Computed values

| compound | case | method | remark | segregation energy relative to an interstitial site in bulk NiSi (negative = favourable) [eV] |
|---|---|---|---|---|
| F interstitial at the (101) twin boundary in MnP-type NiSi | most stable interstitial site that displaces no host atom, one solute atom per 1.01 nm² | DFT (r2SCAN) | not checked against measurements | -1.92 |